DFT results

Compound	Space group	Case	Functional	Remark	Result
Mg3BN3	P4/mmm	+1% biaxial strain in the (001) plane	HSE12s	-	onset of strong absorption (10 per μm) 4.703 eV; reflectance at 589 nm 11.89 %; refractive index at 589 nm 2.052; extinction coefficient at 589 nm 0.032; refractive index at 193 nm 2.237; extinction coefficient at 193 nm 0.449
triclinic CaAg2TiSSe3	P1	-	DFT (PBEsol)	-	volume 23.9 Å³ per atom
orthorhombic C2H3N5O2	P212121	-	HISS	-	calculated band gap 5.53 eV
hexagonal BaInP	P63/mmc	-	DFT (r2SCAN)	-	formation energy -0.65 eV per atom
Ge2Bi2S5	-	sheet	DFT (PBEsol)	-	ionization potential 5.75 eV
monoclinic Hf2VTe6	C2/m	-	rVV10	-	volume 30.6 Å³ per atom
triclinic C4H5BrN2O	P-1	-	DFT (LDA)	-	calculated smallest direct gap 3.817 eV
orthorhombic NaCuSe	Cmme	biaxially strained by +1% in the (001) plane	DFT (LDA)	-	calculated band gap 1.57 eV
hexagonal BaPdP	P63/mmc	-	hybrid DFT (HSE06)	-	density of states within about 0.2 eV of the Fermi level 0.330 states/eV per atom
CrNiCo4Al2	R-3m	-	SevenNet-0 (machine-learned potential)	-	volume 11.4 Å³ per atom
monoclinic Sn2GeZnS4	Pm	-	hybrid DFT (HSE06)	doubtful: it includes the strain energy of another functional's geometry	formation energy -0.46 eV per atom
tetragonal HgMg4S5	I-4	under uniaxial strain of +3% in the [110] direction	PBEsol+D3	-	calculated smallest direct gap 2.369 eV
tetragonal TaNb5Ir2	P-4m2	-	DFT (PBEsol)	-	density of states within about 0.2 eV of the Fermi level 0.644 states/eV per atom
trigonal CsTlZn2P2	P-3m1	-	DFT (r2SCAN)	-	elastic constant C13 15.55 GPa; elastic constant C33 60.11 GPa; elastic constant C44 18.30 GPa; Poisson's ratio (Hill average) 0.240; longitudinal speed of sound in a polycrystal 3.753 km/s; transverse speed of sound in a polycrystal 2.195 km/s
GeSSe	-	2D sheet	DFT (PBEsol)	doubtful	ionization potential 6.17 eV
cubic perovskite KMnCl3	-	-	SCAN	doubtful	mean electron effective mass 0.86 electron masses
hexagonal HfPdBi	P-62m	-	DFT (r2SCAN)	-	formation energy -0.19 eV per atom
orthorhombic Sr2GeO4	Cmce	cell parameters taken from Sr2SnO4	DFT (PBEsol)	-	shear modulus (Hill average) 46.66 GPa; Young's modulus (Hill average) 107.2 GPa; Poisson's ratio (Hill average) 0.149; longitudinal speed of sound in a polycrystal 4.761 km/s; transverse speed of sound in a polycrystal 3.059 km/s; elastic Debye temperature 407.0 K
rhombohedral Cu3InSnBi	R3	-	PET-OMAD-S (machine-learned potential)	-	volume 19.2 Å³ per atom
tetragonal Cd4SnSe5	I-4	-	MACE-MPA-0 (machine-learned potential)	-	volume 32.0 Å³ per atom
trigonal CaBAsO5	P3121	-	SCAN+rVV10	doubtful: it includes the strain energy of another functional's geometry	formation energy -2.45 eV per atom
orthorhombic Al5NPAs3	Imm2	-	GFN1-xTB (tight binding)	-	elastic Debye temperature 358.0 K
tetragonal NiGe	I4/mmm	-	BEEF-vdW	-	formation energy -0.15 eV per atom
trigonal Hf2VS2Se4	P-3m1	under uniaxial strain of +0.8% in the [0001] direction	HSE06+D3(BJ)	doubtful	calculated band gap 0.45 eV